According to PBEsol, the band of the Si-O stretch of OH bonded to Si (mixed with the rock of CH3 bonded to C; motion of the slab's own bonds; the higher in wavenumber of 2 such; 2 modes per cell) at the reacting site after the step O-SiMe3* + ZnEt2 → O-ZnEt* + SiMe3Et (earlier: SiMe3(NMe2) binds at O-H and loses NMe2 as HNMe2) on α-cristobalite SiO2(101) with 4.9 single silanols per nm² (1.6 nm² cell) (remark: not checked against measurements; the product may have lower forms; rough, from few k-points) has a per-cell infrared absorption intensity summed over x and y in the surface plane of 66 km/mol. At the PBEsol level, the band of the Si-N stretch of NH2 bonded to Si (3 modes per cell) at the reacting site after the step N-H* + MoO2Cl2 → N-MoO2Cl* + HCl on Si(100)-(2×1) surface made up of H–Si–Si–NH2 dimers with all NH2 groups on one side of the row (in-plane cell area of 1.2 nm²) (remark: not checked against measurements; the product may have lower forms; rough, from few k-points) shows a per-cell infrared absorption intensity summed over x and y in the surface plane of 54 km/mol.